Simulation summary

According to r2SCAN+rVV10//rev-vdW-DF2, the cyclo[C(CC)CCH(O)CCHCH] surface species on molybdenum (111) (remark: the same calculation in rev-vdW-DF2 missed its lab check) has a ΔE_f (vs. CH4(g), H2O(g), H2(g)) of 8.66 eV.

At the rev-vdW-DF2 level, CH2C on the (10-11) surface of ruthenium (remark: this method missed its lab check) shows a reaction energy of formation from gaseous CH4 and gaseous H2 of 1.14 eV.